Calculations on C13H22N2O2 in P-1, no. 2 with r2SCAN+rVV10 yield a m_e* of 3.50 m_e.

With r2SCAN+rVV10, we obtain for Cs4 Np3 S8 Sc1 in R-3m, no. 166 a m_e* of 0.45 m_e.

With r²SCAN, we obtain for Be1 K1 P1 in Pnma, no. 62 a m_e* of 1.40 m_e.

Calculations on K2PbThTe4 in P2/m with r2SCAN+rVV10 yield a m_e* of 0.85 m_e.

With r2SCAN+rVV10, we obtain for Tl4PoSe4 in C2/m a m_e* of 0.20 m_e.

Calculations on Ag1 Bi1 Cr2 O8 in I-4, no. 82 with r²SCAN yield a m_e* of 2.10 m_e.

With r2SCAN+U+rVV10, we obtain for Br8 Fe2 In1 in Cm, no. 8 a m_e* of 16.00 m_e.

With r²SCAN, we obtain for Na2Y2HfS6 in C2/m a m_e* of 0.69 m_e.

With r2SCAN+rVV10, we obtain for Br5 In2 Tl3 in C2/m, no. 12 a m_e* of 0.31 m_e.

With r2SCAN+rVV10, we obtain for Br6 Cs1 Ge1 Sb1 in P312, no. 149 a m_e* of 0.87 m_e.

With r²SCAN, we obtain for O6 Pb2 Ta1 Tl1 in C2/m, no. 12 a m_e* of 0.34 m_e.

With r2SCAN+U+rVV10, we obtain for Br6 Cr1 Rb1 Tl2 in R-3, no. 148 a m_e* of 2.60 m_e.

Calculations on Ir1 La2 Na1 O6 in P21/c, no. 14 with r²SCAN yield a m_e* of 13.00 m_e.

With r2SCAN+U, we obtain for Cd2 F9 Mn1 Rb3 in P-3m1, no. 164 a m_e* of 0.49 m_e.

With r2SCAN+rVV10, we obtain for C31H41ClCuN5O in P1, no. 1 a m_e* of 28.00 m_e.

With r²SCAN, we obtain for GaAl2P3 in Cc a m_e* of 0.36 m_e.